Calculated properties

We ran PBEsol, with HSE06's band energies on Sr₃Ga₂As₄ [C2/c] (carriers: electrons) (remark: not converged) and found that its μ_e (best axis, full e–ph matrix elements) is 180 cm² V⁻¹ s⁻¹, its n-type weighted mobility μ_n(m_d*/m_0)^(3/2) is 56 cm² V⁻¹ s⁻¹ and its electron momentum scattering time is 27 fs.

When Ag₂BeSnS₄ [I-4] (carriers: electrons) is calculated with PBEsol, with HSE06's band energies, the μ_e (best axis, full e–ph matrix elements) is 400 cm² V⁻¹ s⁻¹, the μ_n in the basal plane of a hexagonal, trigonal or tetragonal structure is 380 cm² V⁻¹ s⁻¹, the c-axis electron mobility (tetragonal, trigonal or hexagonal) is 400 cm² V⁻¹ s⁻¹, the n-type weighted mobility μ_n(m_d*/m_0)^(3/2) is 43 cm² V⁻¹ s⁻¹, the electron momentum scattering time is 54 fs and the magnitude of the Seebeck coefficient at an electron concentration of 10¹⁸ cm⁻³ in that model is 270 uV/K.

We ran PBEsol, with HSE06's band energies on CuZn2AlTe4 [I-4] (carriers: electrons) (remark: not converged) and found that its μ_e (best axis, full e–ph matrix elements) is 1300 cm² V⁻¹ s⁻¹, its μ_n in the basal plane of a hexagonal, trigonal or tetragonal structure is 1300 cm² V⁻¹ s⁻¹, its c-axis electron mobility (tetragonal, trigonal or hexagonal) is 1200 cm² V⁻¹ s⁻¹, its weighted mobility of electrons is 71 cm² V⁻¹ s⁻¹ and its electron momentum scattering time is 110 fs.

We ran PBEsol, with HSE06's band energies on zinc blende BeTe (carriers: electrons) and found that its μ_e (best axis, full e–ph matrix elements) is 390 cm² V⁻¹ s⁻¹, its n-type weighted mobility μ_n(m_d*/m_0)^(3/2) is 390 cm² V⁻¹ s⁻¹, its electron momentum scattering time is 83 fs, its magnitude of the Seebeck coefficient at an electron concentration of 10¹⁸ cm⁻³ in that model is 430 uV/K, its share of electron resistivity from LA and TA phonon scattering (nearest 5%) is 35 % and its DOS effective mass m*_d of electrons with HSE06 band energies is 0.99 m_0.

We ran PBEsol, with HSE06's band energies on MgCdZn2Te4 [I-42m] (carriers: electrons) and found that its μ_e (best axis, full e–ph matrix elements) is 890 cm² V⁻¹ s⁻¹, its μ_n in the basal plane of a hexagonal, trigonal or tetragonal structure is 890 cm² V⁻¹ s⁻¹, its c-axis electron mobility (tetragonal, trigonal or hexagonal) is 830 cm² V⁻¹ s⁻¹, its n-type weighted mobility μ_n(m_d*/m_0)^(3/2) is 43 cm² V⁻¹ s⁻¹, its electron momentum scattering time is 71 fs and its magnitude of the Seebeck coefficient at an electron concentration of 10¹⁸ cm⁻³ in that model is 220 uV/K.

We ran PBEsol, with HSE06's band energies on chalcopyrite CdGeP₂ (carriers: electrons) and found that its μ_e (best axis, full e–ph matrix elements) is 3800 cm² V⁻¹ s⁻¹, its μ_n in the basal plane of a hexagonal, trigonal or tetragonal structure is 3300 cm² V⁻¹ s⁻¹, its c-axis electron mobility (tetragonal, trigonal or hexagonal) is 3800 cm² V⁻¹ s⁻¹, its n-type weighted mobility μ_n(m_d*/m_0)^(3/2) is 130 cm² V⁻¹ s⁻¹, its electron momentum scattering time is 240 fs and its magnitude of the Seebeck coefficient at an electron concentration of 10¹⁸ cm⁻³ in that model is 180 uV/K.

We ran PBEsol, with HSE06's band energies on CuAu-ordered GaAlAs2 [P-4m2] (carriers: both) and found that its μ_e (best axis, full e–ph matrix elements) is 1700 cm² V⁻¹ s⁻¹, its μ_n in the basal plane of a hexagonal, trigonal or tetragonal structure is 1600 cm² V⁻¹ s⁻¹, its c-axis electron mobility (tetragonal, trigonal or hexagonal) is 1700 cm² V⁻¹ s⁻¹, its n-type weighted mobility μ_n(m_d*/m_0)^(3/2) is 260 cm² V⁻¹ s⁻¹, its electron momentum scattering time is 160 fs and its magnitude of the Seebeck coefficient at an electron concentration of 10¹⁸ cm⁻³ in that model is 290 uV/K.

We ran PBEsol, with HSE06's band energies on MgCdZn2S4 [I-4] (carriers: electrons) and found that its μ_e (best axis, full e–ph matrix elements) is 340 cm² V⁻¹ s⁻¹, its μ_n in the basal plane of a hexagonal, trigonal or tetragonal structure is 340 cm² V⁻¹ s⁻¹, its c-axis electron mobility (tetragonal, trigonal or hexagonal) is 330 cm² V⁻¹ s⁻¹, its n-type weighted mobility μ_n(m_d*/m_0)^(3/2) is 34 cm² V⁻¹ s⁻¹, its electron momentum scattering time is 43 fs and its magnitude of the Seebeck coefficient at an electron concentration of 10¹⁸ cm⁻³ in that model is 250 uV/K.

We ran PBEsol, with HSE06's band energies on ordered Mg₀.₇₅Cd₀.₂₅O [Cmmm] (carriers: electrons) and found that its μ_e (best axis, full e–ph matrix elements) is 240 cm² V⁻¹ s⁻¹, its n-type weighted mobility μ_n(m_d*/m_0)^(3/2) is 39 cm² V⁻¹ s⁻¹, its electron momentum scattering time is 41 fs, its magnitude of the Seebeck coefficient at an electron concentration of 10¹⁸ cm⁻³ in that model is 290 uV/K, its share of electron resistivity from LA and TA phonon scattering (nearest 5%) is 0.00 % and its DOS effective mass m*_d of electrons with HSE06 band energies is 0.31 m_0.

We ran PBEsol, with HSE06's band energies on Nb3SBr4Cl3 [P3m1] (carriers: electrons) and found that its μ_e (best axis, full e–ph matrix elements) is 4 cm² V⁻¹ s⁻¹, its μ_n in the basal plane of a hexagonal, trigonal or tetragonal structure is 2 cm² V⁻¹ s⁻¹, its c-axis electron mobility (tetragonal, trigonal or hexagonal) is 4 cm² V⁻¹ s⁻¹, its n-type weighted mobility μ_n(m_d*/m_0)^(3/2) is 33 cm² V⁻¹ s⁻¹, its electron momentum scattering time is 5 fs and its magnitude of the Seebeck coefficient at an electron concentration of 10¹⁸ cm⁻³ in that model is 660 uV/K.